3C-SiC (space group F-43m, cubic), Al interstitial defect, q = +3, no scattering by free electrons or holes | HSE06 (partly with r2SCAN force constants) + T-matrix and Boltzmann transport (remark: the same calculation in r2SCAN missed its lab check on dopants that give free carriers; the defect's scattering is probably a little low; may not be converged in the phonon mesh) | defect concentration nd that lowers κL by 10% at 300 K: 6.6e+18 per cm³ | defect concentration nd that lowers κL by 50% at 300 K: 1.4e+20 per cm³